Calculated properties

Ag, substitutional Au impurity (Au<sub>Ag</sub>), 1 in 27 by PBEsol (remark: doubtful) -> density of states within about 0.4 eV of the Fermi level 0.266 states/eV per atom
TaInS2 in P3m1 by LDA -> density of states within about 0.4 eV of the Fermi level 0.346 states/eV per atom
Sn<sub>2</sub>Si<sub>3</sub>C<sub>4</sub>Ge in Cm, N-on-C substitution (N<sub>C</sub>) (next to 4 Sn), 1 in 12 by PBEsol -> density of states within about 0.4 eV of the Fermi level 0.167 states/eV per atom
TiWCu in P3m1, neutral Cu-on-W antisite, 27-atom cell by PBEsol -> density of states within about 0.4 eV of the Fermi level 1.109 states/eV per atom